Calculated properties

With r2SCAN, we obtain for Au(001) contact on InP(001) with In replaced by Be at the interface (1.43×10¹⁴ per cm²) (remark: the reference site may not be converged; an idealized interface; this method failed its lab check on Si and Ge) an E_seg (relative to bulk InP) of -0.58 eV.

With r2SCAN+rVV10, we obtain for P42/nmc Nb4O5(100) on Pm-3m HfIr3(110) a work of separation (WoS) of 4.81 J m⁻², a shortest distance across the interface of 2.12 Å and a contact potential difference of -0.87 eV.

Calculations on a NbIr contact to 3C-SiC(001) with r2SCAN with HSE06 band edges (remark: this method failed its lab check) yield an electron barrier height of 0.76 eV and a hole barrier height of 1.46 eV.

With r2SCAN with HSE06 band edges, we obtain for Pt3In on ZnS(110) (remark: this method failed its lab check) an electron barrier height of 1.78 eV and a hole barrier height of 1.58 eV.

With r2SCAN+rVV10, we obtain for a cubic PtSn₂(111)/rhombohedral MgTiO₃(0001) junction a shortest distance across the interface of 2.62 Å and an interfacial dipole shift of 1.37 eV.

With r2SCAN+rVV10 with HSE06 band edges, we obtain for Pnma BaCl2(001) on Pm-3m SrTiO3(100) a valence band offset ΔE_v (positive if lower in the substrate) of -0.37 eV and a conduction band offset ΔE_c (positive if lower in the substrate) of 2.55 eV.

Calculations on Cl as an interstitial at the interface of MoSi2(001) on Si(110) (1.59×10¹⁴ per cm²) with r2SCAN (remark: another sort of site lies lower; the contact is strongly strained; a lone dopant may differ; an idealized interface; this method failed its lab check) yield a ΔE (interstitial in Si bulk minus main interface site) of 2.12 eV, an interstitial site energy at the interface, referenced to the main interface site of 0.00 eV, an E(Si site, bulk MoSi₂) − E(main interface site) of 3.51 eV and a ΔE (main interface site → interstitial site in bulk MoSi₂) of 6.79 eV.

With r2SCAN+rVV10, we obtain for a cubic Sr₃SnO(111)/trigonal CaMg₂Sb₂(0001) junction (remark: this method failed a lab check: work of separation) a work of separation (WoS) of 1.11 J m⁻².

Calculations on a MnSi contact to SiGe(001) with r2SCAN with HSE06 band edges yield an electron barrier height of 0.67 eV and a hole barrier height of 0.37 eV.

With r2SCAN+rVV10, we obtain for a face-centered cubic Pd(100)/cubic MgSe(100) junction (remark: this method failed a lab check: work of separation) a work of separation (WoS) of 1.76 J m⁻².

Calculations on a rhombohedral B₁₃C₂(011̄2)/chalcopyrite MgGeP₂(100) junction with r2SCAN+rVV10 yield a shortest distance across the interface of 1.89 Å and an interfacial dipole shift of -0.17 eV.

Calculations on the amorphous-SiO₂/mostly crystalline HfO₂ interface with an oxide layer of Tb and Tm in a 50:50 ratio with r2SCAN (remark: a learned potential made the glass) yield a shift in threshold voltage of -0.295 V, an added thickness of 2.561 Å and an energy difference ΔE per cation relative to the parent oxide crystal of 0.006 eV.

Calculations on Pnnm InS(101) on R-3m B6As(01-12) with r2SCAN+rVV10 yield a work of separation (WoS) of 1.93 J m⁻², a shortest distance across the interface of 1.90 Å and an interfacial dipole shift of -0.45 eV.

With r2SCAN+rVV10 with HSE06 band edges, we obtain for the chalcopyrite AgAlTe₂(110)/cubic InAs(110) heterojunction (remark: not checked against measurements) a valence band offset ΔE_v (positive if lower in the substrate) of -0.23 eV and a conduction band offset ΔE_c (positive if lower in the substrate) of 1.44 eV.

Calculations on a ScPt₃ contact to AlGaSb₂(110) with r2SCAN with HSE06 band edges (remark: this method failed its lab check) yield an electron barrier height of 0.45 eV and a hole barrier height of 0.39 eV.

With r2SCAN+rVV10 with HSE06 band edges, we obtain for B1 ErAs(100)/SiC(110) (F4̄3m) (remark: this method failed a lab check: a barrier's change between two metals on one substrate; 4f levels left out) an electron barrier height of 0.59 eV and a hole barrier height of 1.63 eV.